Computed values

| Formula | Symmetry | System | Method | Remark | Surface energy [J/m²] |
|---|---|---|---|---|---|
| (311)-oriented Nb4Ge2C surface | No. 227 | - | r²SCAN | - | 2.18 |
| (10-10)-oriented Hf2AlC MAX phase surface | No. 194 | - | r²SCAN | - | 1.97 |
| (101)-oriented NaSr2Nb2O7 surface | No. 139 | - | r²SCAN | - | 0.99 |
| Ti3Se4 | P63/m | (12-31) surface | r²SCAN | - | 0.68 |
| (211)-oriented LuCu6O8 surface | No. 225 | - | r2SCAN+U+rVV10 | may be polar | 1.43 |
| (211)-oriented Mo3Zn2N surface | No. 213 | - | r²SCAN | - | 2.27 |
| (112)-oriented ZnBeSi2N4 surface | No. 82 | - | r2SCAN+rVV10 | may be polar | 3.26 |
| (13-3)-oriented GaAl2Sb3 surface | No. 9 | - | r2SCAN+rVV10 | - | 0.74 |
| (100)-oriented In5Se8 surface | No. 216 | - | r2SCAN+rVV10 | - | 0.21 |
| CdIn4P4Se | R3m | (11-20) surface | r²SCAN | - | 0.65 |
| (111)-oriented Y15Au16Sb surface | No. 225 | - | r²SCAN | - | 1.05 |
| (331)-oriented LiMg3Rh2 surface | No. 227 | - | r²SCAN | - | 1.22 |
| KCuZrSe3 | Cmcm | (001) surface | r²SCAN | - | 0.40 |
| (311)-oriented Sr2(CN2)F2 surface | No. 64 | - | r2SCAN+rVV10 | - | 0.67 |
| Ca2GeN2 | P42/mbc | (110) surface | r²SCAN | - | 0.85 |
| Ni2Co3O8 | Imm2 | (110) surface | r²SCAN | - | 0.95 |